With r²SCAN, we obtain for cubic In7Al [Fm-3m, #225] a permittivity at 633 nm (ε1) of -46 and a permittivity at 633 nm (ε2) of 15.
Calculations on rhombohedral Ca2Zn12Al5 [R-3m, #166] with r²SCAN yield a permittivity at 633 nm (ε1) of -21 and a permittivity at 633 nm (ε2) of 42.
With r²SCAN, we obtain for cubic LaAuInGa [F-43m, #216] a permittivity at 633 nm (ε1) of -14 and a permittivity at 633 nm (ε2) of 16.
With r²SCAN, we obtain for Sr3Pt2Ga4 [C2/m] a permittivity at 633 nm (ε1) of -13 and a permittivity at 633 nm (ε2) of 13.
Calculations on Cu2Ag3Au2 [Cmmm] with r²SCAN yield a permittivity at 633 nm (ε1) of -13 and a permittivity at 633 nm (ε2) of 6.5.
Calculations on orthorhombic YNiGe2 [Immm, #71] with r²SCAN yield a permittivity at 633 nm (ε1) of 4.3 and a permittivity at 633 nm (ε2) of 19.
With r²SCAN, we obtain for CrMnCuAu [I-4m2] a permittivity at 633 nm (ε1) of 2.6 and a permittivity at 633 nm (ε2) of 20.
Calculations on orthorhombic YRh2P [Cmcm, #63] with r²SCAN yield a permittivity at 633 nm (ε1) of -1.5 and a permittivity at 633 nm (ε2) of 21.
Calculations on tetragonal SrLaPt2 [P4/mmm, #123] with r²SCAN yield a permittivity at 633 nm (ε1) of 4.1 and a permittivity at 633 nm (ε2) of 18.
Calculations on rhombohedral La3Ir7Ge2 [R-3m, #166] with r²SCAN yield a permittivity at 633 nm (ε1) of -3.5 and a permittivity at 633 nm (ε2) of 32.
Calculations on CoNiPt4 [P4/mmm] with r²SCAN yield a permittivity at 633 nm (ε1) of -16 and a permittivity at 633 nm (ε2) of 25.
With r2SCAN+rVV10, we obtain for Tl4OTe [P21/m] a permittivity at 633 nm (ε1) of 15 and a permittivity at 633 nm (ε2) of 9.0.
Calculations on SrIr3B2 [P6/mmm] with r²SCAN yield a permittivity at 633 nm (ε1) of 8.2 and a permittivity at 633 nm (ε2) of 11.
Calculations on HfIrAl [Cmcm] with r²SCAN yield a permittivity at 633 nm (ε1) of 2.3 and a permittivity at 633 nm (ε2) of 15.
Calculations on trigonal Rh2In3 [P-3m1, #164] with r²SCAN yield a permittivity at 633 nm (ε1) of -6.1 and a permittivity at 633 nm (ε2) of 13.
With r²SCAN, we obtain for MgAuO2 [Cmmm] a permittivity at 633 nm (ε1) of 7.1 and a permittivity at 633 nm (ε2) of 0.60.
With r²SCAN, we obtain for orthorhombic V2Mn3Ga [Cmmm, #65] a permittivity at 633 nm (ε1) of 8.7 and a permittivity at 633 nm (ε2) of 21.
With r²SCAN, we obtain for Sc5Zr4Zn [P4/mmm] a permittivity at 633 nm (ε1) of -2.1 and a permittivity at 633 nm (ε2) of 17.
Calculations on rhombohedral Mg2Rh3Sn2 [R-3m, #166] with r²SCAN yield a permittivity at 633 nm (ε1) of -4.8 and a permittivity at 633 nm (ε2) of 16.
With r²SCAN, we obtain for monoclinic Pd2Pt8Sb [C2/m, #12] a permittivity at 633 nm (ε1) of -14 and a permittivity at 633 nm (ε2) of 25.
Calculations on SrPdAl4 [Pmma] with r²SCAN yield a permittivity at 633 nm (ε1) of -1.5 and a permittivity at 633 nm (ε2) of 29.
With r²SCAN, we obtain for hexagonal Mg2Hf3Pt3 [P63/mcm, #193] a permittivity at 633 nm (ε1) of -3.9 and a permittivity at 633 nm (ε2) of 23.
Calculations on Ba5MgAg4 [P4/mmm] with r²SCAN yield a permittivity at 633 nm (ε1) of 3.8 and a permittivity at 633 nm (ε2) of 6.1.
Calculations on Th5Sn4 [P63/mcm] with r²SCAN yield a permittivity at 633 nm (ε1) of 1.1 and a permittivity at 633 nm (ε2) of 23.